Simulation summary

formula, space group, system, theory, remark, isotropic ¹⁷⁷Hf hyperfine coupling a [MHz], axial ¹⁷⁷Hf hyperfine coupling b (A∥ = a + 2b) [MHz]
monoclinic HfO2, P21/c, "S on O's site next to W on Hf's site, charge 0, spin 1, on the O site with 3 Hf at a mean 2.08 Å, about C1 symmetry, nucleus: Hf with 7 O at 2.04 to 2.25 Å, 3.34 Å from the atom with the most spin", DD-PBE0 on HSE06 geometries, hardly checked against measurements for such a metal; the isotropic part lacks core polarization, 8.93, -0.26